First-principles data

formula; space group; case; theory; result
trigonal Mg3S2Se4Zn3; P3m1; -; TASK; calculated min. direct gap 3.513 eV
Mo3PtB4; Pmmm; +1% uniaxial strain along [100]; r2SCAN; "density of electronic states g(E) within roughly 0.2 eV on either side of the Fermi level 0.455 states/eV per atom; energy difference ΔE with respect to the unstrained lattice 0.875 meV/atom; uniaxial stress σ (positive in tension) 2.892 GPa"
trigonal Be4CdS5; P3m1; -; rMGGAC; calculated min. direct gap 1.824 eV
tetragonal Co3Pt; I4/mmm; -1.5% uniaxial strain along [001]; AM05; "density of electronic states g(E) within roughly 0.2 eV on either side of the Fermi level 1.078 states/eV per atom; spin polarisation in the vicinity of the Fermi level -73.33 %; max. atomic spin moment ms 1.831 μB"